Simulation summary

Within LAK, MgCo2 (Fd-3m) is found to have an electronic density of states near the Fermi level (within about 0.2 eV) of 0.638 states/eV per atom, a spin polarization near the Fermi level of -48.47 % and a largest local magnetic moment (spin contribution) of 1.902 Bohr magnetons.
Within GGA-PBEsol, Co3Pt3Cu (Cm) (+2.25% shear deformation between [001] and [010]) is found to have an electronic density of states near the Fermi level (within about 0.2 eV) of 0.986 states/eV per atom, a spin polarization near the Fermi level of -60.00 %, a largest local magnetic moment (spin contribution) of 1.862 Bohr magnetons, an energy relative to the unstrained structure of 2.633 meV atom⁻¹ and a τ_shear of 2.921 GPa.